| Compound | Symmetry | Case | Functional | Result |
|---|---|---|---|---|
| PbGeSeO6 | P312 | on the lattice of PbGeTeO6 | DFT (PBEsol) | elastic tensor component C33 106.2 GPa; elastic tensor component C44 36.77 GPa; VRH Poisson's ratio 0.258; polycrystalline P-wave velocity 4.946 km/s; aggregate shear-wave velocity VS 2.826 km/s; θD from elastic constants 390.6 K |
| Cs4KCuO2Te | P4/mmm | on the lattice of Cs4KCuO2Se | r2SCAN meta-GGA | elastic tensor component C33 54.11 GPa; elastic tensor component C44 4.19 GPa; VRH Poisson's ratio 0.358; polycrystalline P-wave velocity 2.880 km/s; aggregate shear-wave velocity VS 1.353 km/s; θD from elastic constants 139.1 K |
| Cs2N3Br | P4/mbm | - | r2SCAN meta-GGA | elastic tensor component C33 28.41 GPa; elastic tensor component C44 8.40 GPa; VRH Poisson's ratio 0.273; polycrystalline P-wave velocity 2.708 km/s; aggregate shear-wave velocity VS 1.514 km/s; θD from elastic constants 165.6 K |
| InHBr2 | I4/mcm | - | WC | elastic tensor component C33 17.23 GPa; elastic tensor component C44 7.08 GPa; VRH Poisson's ratio 0.335; polycrystalline P-wave velocity 2.575 km/s; aggregate shear-wave velocity VS 1.283 km/s; θD from elastic constants 144.2 K |
| Hg4Cu3 | I4/mmm | - | DFT (PBEsol) | elastic tensor component C33 88.79 GPa; elastic tensor component C44 5.08 GPa; VRH Poisson's ratio 0.455; polycrystalline P-wave velocity 2.706 km/s; aggregate shear-wave velocity VS 0.780 km/s; θD from elastic constants 103.3 K |
| Ca2LuPd7P3 | I-4m2 | - | r2SCAN meta-GGA | elastic tensor component C33 189.5 GPa; elastic tensor component C44 47.51 GPa; VRH Poisson's ratio 0.337; polycrystalline P-wave velocity 4.837 km/s; aggregate shear-wave velocity VS 2.400 km/s; θD from elastic constants 309.5 K |
| ZrTiSi | I4/mmm | - | r2SCAN meta-GGA | elastic tensor component C33 295.9 GPa; elastic tensor component C44 92.66 GPa; VRH Poisson's ratio 0.286 |
| ordered VPtSe2.5Te1.5 | P3m1 | - | rVV10 | elastic tensor component C33 40.73 GPa; elastic tensor component C44 17.43 GPa; largest local magnetic moment (spin contribution) 1.529 μ_B; VRH Poisson's ratio 0.329 |
| V2Co | I4/mcm | - | DFT (PBEsol) | elastic tensor component C33 401.8 GPa; elastic tensor component C44 74.15 GPa; VRH Poisson's ratio 0.357; polycrystalline P-wave velocity 6.624 km/s; aggregate shear-wave velocity VS 3.127 km/s; θD from elastic constants 455.0 K |
| Cd2GaBiO6 | R3 | - | r2SCAN meta-GGA | elastic tensor component C33 188.3 GPa; elastic tensor component C44 61.51 GPa; VRH Poisson's ratio 0.313; polycrystalline P-wave velocity 5.460 km/s; aggregate shear-wave velocity VS 2.846 km/s; θD from elastic constants 410.8 K |
| RbTlSc2Se4 | P-6m2 | - | HSE06 hybrid DFT | elastic tensor component C33 85.41 GPa; elastic tensor component C44 24.29 GPa; VRH Poisson's ratio 0.254; polycrystalline P-wave velocity 3.829 km/s; aggregate shear-wave velocity VS 2.200 km/s; θD from elastic constants 242.9 K |
| SrScAg2Ga2 | P-3m1 | - | r2SCAN meta-GGA | elastic tensor component C33 91.98 GPa; elastic tensor component C44 22.83 GPa; VRH Poisson's ratio 0.261; polycrystalline P-wave velocity 4.240 km/s; aggregate shear-wave velocity VS 2.413 km/s; θD from elastic constants 284.3 K |
| Ba2Al2O5 | P4/mmm | at 20 GPa | r2SCAN meta-GGA | elastic tensor component C33 358.4 GPa; elastic tensor component C44 118.6 GPa; VRH Poisson's ratio 0.288; polycrystalline P-wave velocity 7.624 km/s; aggregate shear-wave velocity VS 4.161 km/s; θD from elastic constants 604.9 K |
| CsHgInCl6 | P312 | - | r2SCAN meta-GGA | elastic tensor component C33 17.13 GPa; elastic tensor component C44 6.33 GPa; VRH Poisson's ratio 0.359; polycrystalline P-wave velocity 2.564 km/s; aggregate shear-wave velocity VS 1.202 km/s; θD from elastic constants 123.7 K |
| BaLaAlO4 | I4mm | - | DFT (PBEsol) | elastic tensor component C33 234.1 GPa; elastic tensor component C44 63.12 GPa; VRH Poisson's ratio 0.291; polycrystalline P-wave velocity 6.093 km/s; aggregate shear-wave velocity VS 3.308 km/s; θD from elastic constants 463.6 K |
| ordered NbPtSe2.5Te1.5 | P3m1 | - | r²SCAN+rVV10 | elastic tensor component C33 29.55 GPa; elastic tensor component C44 14.96 GPa; VRH Poisson's ratio 0.243 |